We ran r2SCAN+D3(BJ) on titanium nitride bromide (TiNBr) [R-3m] (keeping the ZrNBr lattice) and found that its theoretical band gap E_g is 1.18 eV.
When Ni4Zr2HfGe4 [Immm] is calculated with HISS, the theoretical band gap E_g is 0.00 eV.
When Al4SiS4 [Cc] is calculated with r2SCAN, the mean first-shell distance at the Al site is 2.875 angstrom.
We ran PBEsol on K2CP2 [C2/m] and found that its ΔH_f is -0.10 eV/atom.